According to HSE06-D3(BJ)//r2SCAN+rVV10, the etch step HCl(g) → Cl (on 1 Hf) + H (on 1 O) (HCl splitting its H-Cl bond, starting over Hf and O) on a-HfO₂ surface, no adsorbates (surface area of 1.19 nm² per cell) (remark: not checked against measurements; one patch of a glass that a learned potential made) has an initial-state adsorption energy E_ads (negative values indicate binding) of -0.40 eV and a reaction energy from the separated reactants to the product of -2.29 eV.
According to r²SCAN, an O atom (neighbours Ga at 1.98 Å (which has 5 O), In at 2.19 Å (4 O), In at 2.21 Å (5 O), In at 2.23 Å (5 O); 2.47 Å from the defect) at an O vacancy holding two H (charge 0; as two H on metals; the missing O was bonded to 2 In and 1 Ga; nearest metals Ga at 1.8 Å, In at 2.3 Å, In at 2.4 Å, Ga at 3.2 Å and Ga at 3.4 Å) in a-InGaZnO₄ (low density, 5.24 g/cc) (remark: such values missed their lab check; a learned potential made the glass) has a ¹⁷O quadrupole coupling constant (C_Q) of 1.13 MHz and an EFG asymmetry parameter η of 0.73.
According to RPBE//rev-vdW-DF2, SiBr₂Cl₂ on Si-terminated TaSi₂(101̄2) (remark: the same calculation in rev-vdW-DF2 missed its lab check) has an adsorption energy, with more negative values meaning stronger binding of 0.25 eV and a formation energy ΔEf with respect to gaseous HCl, SiH₄, HBr and H₂ of -2.43 eV.
At the ωB97M-V//ωB97X-D3(BJ) level, gaseous ReBr2 (name: rhenium dibromide) shows a Re 6s character of the added electron's orbital in the geometry-optimised anion of 52 %, a Re 5d character of the added electron's orbital in the geometry-optimised anion of 46 % and a root-mean-square radius of the excess electron's orbital at the optimized anion geometry of 1.8 Å.
According to optB88-vdW//rev-vdW-DF2, CHCHCHCC* on Ni/Si-terminated NiSi(111) (remark: the same calculation in rev-vdW-DF2 missed its lab check) has an energy of formation from CH₄(g) and H₂(g) of 6.00 eV.
At the r²SCAN level, S on O's site in MgO (Fm-3m) (net spin 0 μB at charge +4 and 1 μB at charge +3) (remark: one charge is never the lowest (negative U); the spin is unsure; an unsure charge correction; one vibration describes it poorly; one charge would lose its carrier to a band; such barriers missed their lab check, and real ones can be far lower) shows a height of the crossing point above the initial-state minimum in the configuration coordinate diagram, hole capture at q = +3 of 1.46 eV.
According to r2SCAN+rVV10, AlMe2Cl adsorbed on a free monolayer of WSe2 (coverage 0.66 per nm², intact) has a minimum Al-Se distance between adsorbate Al and surface Se of 2.90 Å and a largest change in Al-Cl bond length on adsorption of 0.025 Å.
At the ωB97M-V//ωB97X-D3(BJ) level, AlFBr⁺ formation from gaseous AlFBr₂⁺ by neutral loss of Br (remark: not checked against measurements) shows a reaction energy for dissociation at 0 K of 1.41 eV.
According to scalar-relativistic PBE0, an isolated pair of neutral Ru atoms (lowest electronic state found, head-on collision, by centre-of-mass energy) (remark: not checked against measurements) has a distance of closest approach r0 at E = 1 eV of 1.680 Å, a distance of closest approach r0 at E = 3 eV of 1.616 Å, a distance of closest approach r0 at E = 10 eV of 1.491 Å, a distance of closest approach r0 at E = 30 eV of 1.330 Å, a distance of closest approach r0 at E = 100 eV of 1.116 Å and a distance of closest approach r0 at E = 300 eV of 0.907 Å.
According to r2SCAN-D4/SMD//B3LYP-D4, the aqueous cleavage of the Zn-O bond of Zn(OH)(H2O)2-OIn(OH)2(H2O) (a cluster model of an oxide of In, Ga, Zn or Sn, such as IGZO or ITO) by oxalic acid (3 added explicit waters, c(etchant) = 1 mol/L, via initial addition of the new group to the metal) (remark: this method missed its lab check; no saddle was found, so a constrained structure stands in for it; includes the metal's uptake of water; the metal may hold too few waters; forms with a further bridge, which can be much lower, were left out) has a G(TS3, Zn-O breaking) − ΣG(isolated reactants) at 25 °C of -64.5 kJ/mol.
At the ωB97M-V/SMD//B3LYP-D4 level, the intermediate in the aqueous cleavage of the Si-O bond of Si(CH3)3-OSi(OH)3 (a cluster model of a silylated oxide or low-k film) by HF2⁻ (3 further explicit waters, etchant at 1 mol/L, associative path; at this point: adduct) shows a WBI(Si–O_leaving) of 0.36, an intrinsic atomic orbital partial charge on the central silicon atom of 1.58 e, a leaving O atom charge (IAO) of -1.03 e and a Si-F Wiberg bond order (new bond) of 0.42.
At the harmonic transition-state theory on r2SCAN+rVV10//rev-vdW-DF2 level, the surface reaction CH₃C(CH)N_ads → CH₃CCH_ads + N_ads on CoSi(100), Co/Si termination (remark: the same calculation in rev-vdW-DF2 missed its lab check on barriers; the slab's lower magnetic state isn't used) shows a log₁₀ of the forward rate constant kf (s⁻¹) at 200 °C of -2.4, a log₁₀ of the forward rate constant kf (s⁻¹) at 300 °C of 0.4 and a log₁₀ of the forward rate constant kf (s⁻¹) at 400 °C of 2.4.